{"formula": "SrV2P4O14", "sg": "P-1", "case": "Cl substituting for O (site 5 of 7), 1 in 28", "xc": "HSE06", "theoretical energy gap between occupied and unoccupied states [eV]": 1.400, "total magnetization of the cell [Bohr magnetons]": 9, "maximum spin magnetic moment on a single atom [Bohr magnetons]": 2.357}
{"formula": "Zr2Pd2Ag2InAl", "sg": "P-4m2, #115", "case": "neutral Al-site vacancy (V_Al), 32-atom cell", "xc": "SCAN+rVV10", "average DOS within approximately ±0.4 eV of the Fermi level [states/eV per atom]": 0.437}
{"formula": "Sc5Bi (100)", "sg": "Cmmm, #65", "case": "6.7 Å film", "xc": "GAM", "average DOS within approximately ±0.2 eV of the Fermi level [states/eV per atom]": 1.927}
{"formula": "Ti2Ag3 (110)", "sg": "P4/nmm, #129", "case": "4.7 Å film", "xc": "HSE06", "average DOS within approximately ±0.2 eV of the Fermi level [states/eV per atom]": 0.422, "near-E_F spin polarization [%]": -2.56, "maximum spin magnetic moment on a single atom [Bohr magnetons]": 1.593}